1. SrGeNb2O8 (space group #12), -3% biaxial strain parallel to (001): HSE06 longest Ge bond length in the first coordination shell 1.895 angstrom, lattice strain Δd/d0 of the (001) planes 2.208 %
2. Si2Ge3C (space group #44): r2SCAN longest Ge bond length in the first coordination shell 2.397 angstrom
3. CaGe (space group #63), -1.5% biaxial strain parallel to (001): r2SCAN longest Ge bond length in the first coordination shell 2.583 angstrom, lattice strain Δd/d0 of the (001) planes 0.719 %
4. La3CuGe3 (space group #44), -1% biaxial strain parallel to (001): r2SCAN longest Ge bond length in the first coordination shell 2.632 angstrom, lattice strain Δd/d0 of the (001) planes 0.619 %
5. orthorhombic nickel germanide (space group #62), +1.6% biaxial strain parallel to (010): r2SCAN longest Ge bond length in the first coordination shell 2.505 angstrom, lattice strain Δd/d0 of the (010) planes -2.148 %
6. CaGe2O5 (space group #2), +2% biaxial strain parallel to (100): HSE06 longest Ge bond length in the first coordination shell 1.947 angstrom, lattice strain Δd/d0 of the (100) planes -1.042 %
7. germanium ditelluride (space group #43), -1.5% biaxial strain parallel to (001): r2SCAN longest Ge bond length in the first coordination shell 2.604 angstrom, lattice strain Δd/d0 of the (001) planes 1.620 %
8. SnGe3SeTe3 (space group #6), -1.5% biaxial strain parallel to (001): r2SCAN+rVV10 (remark: doubtful: two programs disagree under rVV10) longest Ge bond length in the first coordination shell 2.804 angstrom